Computed values

According to DFT-PBEsol, the rutile polymorph of TiO2 ((111) film clamped to the lattice of MoO2, space group C2/c, the ideal rutile cell's axes a ≤ b, single domain at 0 K and fixed strain) (remark: the same calculation in r2SCAN+rVV10 missed its lab check; undoped rutile TiO2 comes out much too soft) has a Tr(ε_static)/3 of 112, a through-thickness static relative permittivity of 125, a static κ along the a axis of 81.4, a static dielectric constant along b of 81.4 and a static dielectric tensor component ε_cc of 172.
According to DFT (LDA), lanthanum and cerium co-doped monoclinic Hf0.5Zr0.5O2 (P21/c) on 12.5% and 6.25% of cation sites respectively, with 3.12% of O sites vacant for charge compensation (fully relaxed Hf13Zr13La4Ce2O62 supercell, one special quasi-random structure) has an average low-frequency dielectric constant at constant strain of 20.3, an ε_min^S (static, smallest principal value) of 17.8, an intermediate principal static dielectric constant (strain-clamped) of 20.7 and a largest principal static dielectric constant at fixed strain of 22.5.
At the DFT-PBEsol level, vacancy-compensated Dy-doped Hf0.5Zr0.5O2 (monoclinic, P21/c) with 6.25% Dy on cation sites and 1.56% vacancies on O sites (fully relaxed Hf15Zr15Dy2O63 supercell, one special quasi-random structure) shows an average low-frequency dielectric constant at constant strain of 19.0, an ε_min^S (static, smallest principal value) of 16.1, an intermediate principal static dielectric constant (strain-clamped) of 19.6 and a largest principal static dielectric constant at fixed strain of 21.4.
At the DFT (r2SCAN) level, tetragonal P42/nmc HfO2 with Sc substituting 6.25% of the cation sites and F substituting 3.12% of the anion sites (fully relaxed Hf30Sc2O62F2 supercell, one special quasi-random structure) (remark: the same calculation in r2SCAN+rVV10 missed its lab check) shows an average low-frequency dielectric constant at constant strain of 89.1, an ε_min^S (static, smallest principal value) of 17.8, an intermediate principal static dielectric constant (strain-clamped) of 71.4 and a largest principal static dielectric constant at fixed strain of 178.2.
According to DFT (r2SCAN), the noncentrosymmetric orthorhombic Pca2₁ polymorph of Hf0.5Zr0.5O2 ((011)-oriented film at -3% biaxial strain, single Hf16Zr16O64 special quasirandom structure) (remark: not checked against measurements) has an average low-frequency dielectric constant at constant strain of 22.6, a static relative permittivity ε_r along the film normal at constant strain of 24.5, a mean electronic dielectric constant of 4.90, a static k value along the long a-axis at fixed strain of 18.8, a low-frequency dielectric constant along [010], clamped cell of 24.6 and a static relative permittivity ε_r along the polar c-axis at constant strain of 24.3.
According to r2SCAN+rVV10, vacancy-compensated Ga-doped Hf0.5Zr0.5O2 (monoclinic, P21/c) with 12.5% Ga on cation sites and 3.12% vacancies on O sites (+2% biaxial strain relative to the polar phase's (001) plane, lowest-energy orientation for this phase, one Hf14Zr14Ga4O62 SQS cell) (remark: not checked against measurements) has an average low-frequency dielectric constant at constant strain of 18.0, an ε_r,⊥ (static, clamped), long axis and twofold axis in the film's plane of 19.9, a mean electronic dielectric constant of 4.59, an ε_min^S (static, smallest principal value) of 16.0, an intermediate principal static dielectric constant (strain-clamped) of 18.0 and a largest principal static dielectric constant at fixed strain of 20.0.
At the DFT-PBEsol level, monoclinic (P21/c) HfO2 with Y on 6.25% of the cation sites and compensating vacancies on 1.56% of the O sites (clamped to the polar phase's (111) plane at +1% biaxial strain, in its own lowest orientation, one quasi-random Hf30Y2O63 cell) (remark: not checked against measurements) shows an average low-frequency dielectric constant at constant strain of 19.0, an out-of-plane static dielectric constant (constant strain, long axis ~55° and twofold axis ~55° from the film normal, normal inside the obtuse angle) of 20.0, a mean electronic dielectric constant of 5.07, an ε_min^S (static, smallest principal value) of 16.4, an intermediate principal static dielectric constant (strain-clamped) of 19.8 and a largest principal static dielectric constant at fixed strain of 20.8.
At the r2SCAN+rVV10 level, Pca2₁ ZrO2 with 3.12% Be on cation sites, compensated by vacancies on 1.56% of O sites ((001)-oriented film at +2% biaxial strain, single Zr31BeO63 special quasirandom structure) (remark: not checked against measurements) shows an average low-frequency dielectric constant at constant strain of 29.9, a static relative permittivity ε_r along the film normal at constant strain of 34.5, a mean electronic dielectric constant of 4.95, a static k value along the long a-axis at fixed strain of 23.5, a low-frequency dielectric constant along [010], clamped cell of 31.9 and a static relative permittivity ε_r along the polar c-axis at constant strain of 34.5.
At the DFT (LDA) level, a rutile cell of 8 TiO2 formula units in which tellurium replaces 4 of the titanium atoms (one quasi-random cell, stress-free, space group P1, the ideal rutile cell's axes a ≤ b, single domain at 0 K and fixed strain) (remark: the same calculation in r2SCAN+rVV10 missed its lab check; functionals give different forms of the rutile cell; the cell is polar, so this may be a frozen ferroelectric's response; undoped rutile TiO2 comes out much too soft) shows a Tr(ε_static)/3 of 43.0, a static κ along the a axis of 35.0, a static dielectric constant along b of 33.1 and a static dielectric tensor component ε_cc of 61.1.
At the DFT (LDA) level, monoclinic (P21/c) Hf0.5Zr0.5O2 with Ta on 3.12% of the cation sites and N on 1.56% of the anion sites (stress-free, one quasi-random Zr16Hf15TaO63N cell) shows an average low-frequency dielectric constant at constant strain of 18.7, an ε_min^S (static, smallest principal value) of 15.4, an intermediate principal static dielectric constant (strain-clamped) of 19.3 and a largest principal static dielectric constant at fixed strain of 21.3.
According to DFT (LDA), vacancy-compensated Ba-doped Hf0.25Zr0.75O2 (monoclinic, P21/c) with 6.25% Ba on cation sites and 3.12% vacancies on O sites (fully relaxed Zr23Hf7Ba2O62 supercell, one special quasi-random structure) has an average low-frequency dielectric constant at constant strain of 19.4, an ε_min^S (static, smallest principal value) of 16.0, an intermediate principal static dielectric constant (strain-clamped) of 20.8 and a largest principal static dielectric constant at fixed strain of 21.4.
According to DFT (r2SCAN), nitrogen-doped HfO2, monoclinic P21/c polymorph, 9.38% anion-site substitution, 4.69% of O sites vacant as compensation (supercell of Hf32O55N6, σ_ij = 0 for all components) has an average low-frequency dielectric constant at constant strain of 18.7, an ε_min^S (static, smallest principal value) of 16.6, an intermediate principal static dielectric constant (strain-clamped) of 19.2 and a largest principal static dielectric constant at fixed strain of 20.2.
At the DFT (r2SCAN) level, P42/nmc-phase ZrO2 whose cation sites are 6.25% In and whose O sites are 1.56% vacant, the vacancies compensating the dopant (-2% biaxial strain relative to the polar phase's (001) plane, lowest-energy orientation for this phase, one Zr30In2O63 SQS cell) (remark: the same calculation in r2SCAN+rVV10 missed its lab check) shows an average low-frequency dielectric constant at constant strain of 41.4, an out-of-plane static dielectric constant (constant strain, c axis in plane) of 57.4, an ε_min^S (static, smallest principal value) of 19.1, an intermediate principal static dielectric constant (strain-clamped) of 47.0 and a largest principal static dielectric constant at fixed strain of 58.1.
According to DFT (LDA), ZrO2 in the monoclinic P21/c phase (pinned to the (001) surface mesh of the polar phase at 0% biaxial strain, own lowest-energy film orientation) (remark: not checked against measurements) has an average low-frequency dielectric constant at constant strain of 19.5, an ε_⊥ at constant strain (long axis ∥ film normal, twofold axis in the film plane) of 16.0, a mean electronic dielectric constant of 5.33, an ε_min^S (static, smallest principal value) of 15.8, an intermediate principal static dielectric constant (strain-clamped) of 20.6 and a largest principal static dielectric constant at fixed strain of 22.0.
According to DFT (LDA), layered perovskite Sr3Ti2O7 (Ruddlesden-Popper type) with Ba occupying 1 of the Sr sites in every 2 formula units (stress-free, space group Cmmm, the ideal Ruddlesden-Popper cell's axes a ≤ b, single domain at 0 K and fixed strain) (remark: the same calculation in r2SCAN+rVV10 missed its lab check) has a Tr(ε_static)/3 of 97.7, a static κ along the a axis of 133, a static dielectric constant along b of 133 and a static dielectric tensor component ε_cc of 27.4.
According to DFT (LDA), tetragonal HfO2:Ti (P42/nmc, Ti at 18.8% of cations) (fully relaxed Hf26Ti6O64 supercell, one special quasi-random structure) (remark: the same calculation in r2SCAN+rVV10 missed its lab check; the tetragonal cell is distorted, and is tetragonal only on average; the cell is held, and may deform if free) has an average low-frequency dielectric constant at constant strain of 42.2, an ε_min^S (static, smallest principal value) of 20.4, an intermediate principal static dielectric constant (strain-clamped) of 44.2 and a largest principal static dielectric constant at fixed strain of 62.1.
At the DFT (r2SCAN) level, Ca/Nb co-doped tetragonal HfO2 (P42/nmc) with 3.12% Ca and 6.25% Nb on the cation sites (fully relaxed Hf29Nb2CaO64 supercell, one special quasi-random structure) (remark: the same calculation in r2SCAN+rVV10 missed its lab check; the tetragonal cell is distorted, and is tetragonal only on average) shows an average low-frequency dielectric constant at constant strain of 29.8, an ε_min^S (static, smallest principal value) of 22.3, an intermediate principal static dielectric constant (strain-clamped) of 32.5 and a largest principal static dielectric constant at fixed strain of 34.6.
According to DFT (r2SCAN), the polar Pca2₁ phase of ZrO2 with 6.25 cat.% La and 3.12 cat.% W (fully relaxed Zr29La2WO64 supercell, one special quasi-random structure) has an average low-frequency dielectric constant at constant strain of 28.4, a static k value along the long a-axis at fixed strain of 23.2, a low-frequency dielectric constant along [010], clamped cell of 30.9 and a static relative permittivity ε_r along the polar c-axis at constant strain of 31.2.
According to DFT-PBEsol, tetragonal (P42/nmc) HfO2 with Gd on 6.25% of the cation sites and compensating vacancies on 1.56% of the O sites (clamped to the polar phase's (001) plane at 0% biaxial strain, in its own lowest orientation, one quasi-random Hf30Gd2O63 cell) (remark: the same calculation in r2SCAN+rVV10 missed its lab check; the tetragonal cell is distorted, and is tetragonal only on average) has an average low-frequency dielectric constant at constant strain of 30.6, an out-of-plane static dielectric constant (constant strain, c axis in plane) of 32.9, an ε_min^S (static, smallest principal value) of 22.2, an intermediate principal static dielectric constant (strain-clamped) of 29.7 and a largest principal static dielectric constant at fixed strain of 39.9.
At the DFT (LDA) level, polar orthorhombic (Pca21) Hf0.5Zr0.5O2 with Y on 3.12% of the cation sites and H on 1.56% of the anion sites (stress-free, one quasi-random Zr16Hf15YO63H cell) shows an average low-frequency dielectric constant at constant strain of 22.7, a static k value along the long a-axis at fixed strain of 19.9, a low-frequency dielectric constant along [010], clamped cell of 24.7 and a static relative permittivity ε_r along the polar c-axis at constant strain of 23.6.
According to DFT-PBEsol, rutile TiO2 with 2 Al for Ti and 1 Mo for Ti in 8 formula units (lowest arrangement found, stress-free, space group Imm2, the ideal rutile cell's axes a ≤ b, single domain at 0 K and fixed strain) (remark: the same calculation in r2SCAN+rVV10 missed its lab check; the cell is polar, so this may be a frozen ferroelectric's response; undoped rutile TiO2 comes out much too soft) has a Tr(ε_static)/3 of 40.2, a static κ along the a axis of 34.6, a static dielectric constant along b of 34.6 and a static dielectric tensor component ε_cc of 51.4.
According to DFT (LDA), SrSnO3 perovskite ((001)-oriented film under -2% biaxial strain, space group P21/m, pseudocubic axes with a ≤ b, single domain, 0 K, constant strain) (remark: not checked against measurements) has a Tr(ε_static)/3 of 15.3, a through-thickness static relative permittivity of 17.0, a static κ along the a axis of 13.9, a static dielectric constant along b of 14.9 and a static dielectric tensor component ε_cc of 17.0.
At the DFT (r2SCAN) level, vacancy-compensated Ca-doped ZrO2 (monoclinic, P21/c) with 3.12% Ca on cation sites and 1.56% vacancies on O sites (+2% biaxial strain relative to the polar phase's (001) plane, lowest-energy orientation for this phase, one Zr31CaO63 SQS cell) (remark: not checked against measurements) shows an average low-frequency dielectric constant at constant strain of 19.8, an ε_r,⊥ (static, clamped), long axis and twofold axis in the film's plane of 22.2, a mean electronic dielectric constant of 4.77, an ε_min^S (static, smallest principal value) of 16.8, an intermediate principal static dielectric constant (strain-clamped) of 20.4 and a largest principal static dielectric constant at fixed strain of 22.2.
At the r2SCAN+rVV10 level, Pca2₁ Hf0.5Zr0.5O2 with 18.8% Eu on cation sites, compensated by vacancies on 4.69% of O sites (fully relaxed Hf13Zr13Eu6O61 supercell, one special quasi-random structure) (remark: the polar phase is strongly distorted; a more distorted form of the stress-free polar phase is lower) shows an average low-frequency dielectric constant at constant strain of 26.2, a static k value along the long a-axis at fixed strain of 21.3, a low-frequency dielectric constant along [010], clamped cell of 24.8 and a static relative permittivity ε_r along the polar c-axis at constant strain of 32.6.
According to DFT (r2SCAN), vacancy-compensated Er-doped Hf0.5Zr0.5O2 (monoclinic, P21/c) with 6.25% Er on cation sites and 1.56% vacancies on O sites (+2% biaxial strain relative to the polar phase's (111) plane, lowest-energy orientation for this phase, one Hf15Zr15Er2O63 SQS cell) (remark: not checked against measurements) has an average low-frequency dielectric constant at constant strain of 19.5, an out-of-plane static dielectric constant (constant strain, long axis ~55° and twofold axis ~55° from the film normal, normal inside the obtuse angle) of 20.1, a mean electronic dielectric constant of 4.76, an ε_min^S (static, smallest principal value) of 16.5, an intermediate principal static dielectric constant (strain-clamped) of 20.7 and a largest principal static dielectric constant at fixed strain of 21.3.
At the r2SCAN+rVV10 level, P21/c-phase Hf0.5Zr0.5O2 with 6.25% of the cation sites taken by Ga and 3.12% of the anion sites taken by F (fully relaxed Hf15Zr15Ga2O62F2 supercell, one special quasi-random structure) shows an average low-frequency dielectric constant at constant strain of 18.0, an ε_min^S (static, smallest principal value) of 15.0, an intermediate principal static dielectric constant (strain-clamped) of 19.2 and a largest principal static dielectric constant at fixed strain of 20.0.
At the DFT-PBEsol level, polar orthorhombic (Pca21) HfO2 ((011) film at +1% biaxial strain) (remark: not checked against measurements) shows an average low-frequency dielectric constant at constant strain of 23.2, a static relative permittivity ε_r along the film normal at constant strain of 24.0, a mean electronic dielectric constant of 5.13, a static k value along the long a-axis at fixed strain of 20.7, a low-frequency dielectric constant along [010], clamped cell of 25.6 and a static relative permittivity ε_r along the polar c-axis at constant strain of 23.4.
According to r2SCAN+rVV10, vacancy-compensated Al-doped Hf0.5Zr0.5O2 (monoclinic, P21/c) with 6.25% Al on cation sites and 1.56% vacancies on O sites (+2% biaxial strain relative to the polar phase's (111) plane, lowest-energy orientation for this phase, one Hf15Zr15Al2O63 SQS cell) (remark: not checked against measurements) has an average low-frequency dielectric constant at constant strain of 20.6, an out-of-plane static dielectric constant (constant strain, long axis ~55° and twofold axis ~55° from the film normal, normal inside the obtuse angle) of 19.6, a mean electronic dielectric constant of 4.77, an ε_min^S (static, smallest principal value) of 17.0, an intermediate principal static dielectric constant (strain-clamped) of 20.3 and a largest principal static dielectric constant at fixed strain of 24.4.
According to DFT-PBEsol, tetragonal (P42/nmc) ZrO2 with Sc on 6.25% of the cation sites and compensating vacancies on 1.56% of the O sites (clamped to the polar phase's (111) plane at -1% biaxial strain, in its own lowest orientation, one quasi-random Zr30Sc2O63 cell) (remark: the same calculation in r2SCAN+rVV10 missed its lab check) has an average low-frequency dielectric constant at constant strain of 49.9, a clamped out-of-plane static dielectric constant, with the fourfold axis tilted about 55° from the normal of 61.9, an ε_min^S (static, smallest principal value) of 20.9, an intermediate principal static dielectric constant (strain-clamped) of 47.4 and a largest principal static dielectric constant at fixed strain of 81.5.
According to r2SCAN+rVV10, tetragonal ZrO2:Ge (P42/nmc, Ge at 6.25% of cations) (-1% biaxial strain relative to the polar phase's (001) plane, lowest-energy orientation for this phase, one Zr30Ge2O64 SQS cell) (remark: this method missed its lab check) has an average low-frequency dielectric constant at constant strain of 38.2, an out-of-plane static dielectric constant (constant strain, c axis in plane) of 49.4, an ε_min^S (static, smallest principal value) of 18.7, an intermediate principal static dielectric constant (strain-clamped) of 46.2 and a largest principal static dielectric constant at fixed strain of 49.6.
At the r2SCAN+rVV10 level, tetragonal (P42/nmc) ZrO2 co-doped with La on 6.25% and Al on 6.25% of the cation sites, with compensating vacancies on 3.12% of the O sites (fully relaxed Zr28La2Al2O62 supercell, one special quasi-random structure) (remark: this method missed its lab check; the tetragonal cell is distorted, and is tetragonal only on average) shows an average low-frequency dielectric constant at constant strain of 27.7, an ε_min^S (static, smallest principal value) of 24.0, an intermediate principal static dielectric constant (strain-clamped) of 28.9 and a largest principal static dielectric constant at fixed strain of 30.3.
At the r2SCAN+rVV10 with PBEsol's Born charges and ε∞ level, perovskite CaTiO3 with 1 Mg for Ti and 2 Ta for Ti in 8 formula units (lowest arrangement found, stress-free, space group P1, pseudocubic axes a ≤ b ≤ c, single domain at 0 K and fixed strain) (remark: this method missed its lab check; the cell is polar, so this may be a frozen ferroelectric's response; r2SCAN+rVV10 overestimates undoped CaTiO3's permittivity) shows a Tr(ε_static)/3 of 116, a static κ along the a axis of 129, a static dielectric constant along b of 165 and a static dielectric tensor component ε_cc of 54.3.